{"compound": "V-Au-Ga compound V₄AuGa", "space_group": "Cmmm", "method": "r2SCAN", "formation energy [eV per atom]": -0.12}
{"compound": "YAgSnS3", "space_group": "Pnma", "method": "r2SCAN", "formation energy [eV per atom]": -1.16}
{"compound": "Hg₃AsS₄Cl", "space_group": "P6₃mc", "method": "r2SCAN", "formation energy [eV per atom]": -0.33}
{"compound": "Ir-Ag-Zn compound Ir₂AgZn₃", "space_group": "Cmmm", "method": "r2SCAN", "formation energy [eV per atom]": -0.19}
{"compound": "Mg-Ti-Rh-Al compound MgTiRhAl", "space_group": "F4̄3m", "method": "r2SCAN", "formation energy [eV per atom]": -0.61}
{"compound": "Fe2Co", "space_group": "P21/m", "method": "r2SCAN", "formation energy [eV per atom]": -0.10}
{"compound": "PrCd11", "space_group": "Pm-3m", "method": "r2SCAN", "formation energy [eV per atom]": -0.19}
{"compound": "KRhSeS", "space_group": "R3m", "method": "r2SCAN", "formation energy [eV per atom]": -0.89}
{"compound": "Fe-Cu-Al compound FeCu₂Al₃", "space_group": "P4/mmm", "method": "r2SCAN", "formation energy [eV per atom]": -0.25}
{"compound": "platinum tin silicide Pt₇SnSi₂", "space_group": "I4/mmm", "method": "r2SCAN", "formation energy [eV per atom]": -0.63}
{"compound": "C₃₂H₃₆Cl₂N₄O₄Ru", "space_group": "P1̄", "method": "r2SCAN+rVV10", "formation energy [eV per atom]": -0.19}
{"compound": "Au-In-Bi compound Au₄In₂Bi", "space_group": "C2/c", "method": "r2SCAN", "formation energy [eV per atom]": -0.11}
{"compound": "potassium lead fluoride K₅Pb₂F₁₃", "space_group": "C2/m", "method": "r2SCAN", "formation energy [eV per atom]": -2.67}
{"compound": "Y-Zn-Ga compound Y₂ZnGa", "space_group": "P4/mmm", "method": "r2SCAN", "formation energy [eV per atom]": -0.54}
{"compound": "potassium sodium plutonium bromide KNaPuBr₆", "space_group": "P3̄1c", "method": "r2SCAN+U", "formation energy [eV per atom]": -1.75}
{"compound": "LiMgAsO₄", "space_group": "Cmcm", "method": "r2SCAN", "formation energy [eV per atom]": -2.18}
{"compound": "Sc-Rh-In compound Sc₁₂RhIn₃", "space_group": "P4/mmm", "method": "r2SCAN", "formation energy [eV per atom]": -0.35}
{"compound": "GdCmZr₂O₇", "space_group": "Imma", "method": "r2SCAN", "formation energy [eV per atom]": -3.70}
{"compound": "calcium platinum aluminum boride Ca₂Pt₆AlB", "space_group": "R3̄m", "method": "r2SCAN", "formation energy [eV per atom]": -0.87}
{"compound": "neptunium tin fluoride Np₂SnF₁₁", "space_group": "Ibam", "method": "r2SCAN+U", "formation energy [eV per atom]": -3.46}
{"compound": "tin bismuth phosphide Sn₄Bi₂P", "space_group": "R3̄m", "method": "r2SCAN+rVV10", "formation energy [eV per atom]": 0.07}
{"compound": "NpSbBr₆", "space_group": "C2", "method": "r2SCAN+rVV10", "formation energy [eV per atom]": -1.25}
{"compound": "cesium rubidium fluoride Cs₃RbF", "space_group": "P2₁/c", "method": "r2SCAN+rVV10", "formation energy [eV per atom]": -1.13}
{"compound": "Zr₆CP₂", "space_group": "C2/m", "method": "r2SCAN", "formation energy [eV per atom]": -1.04}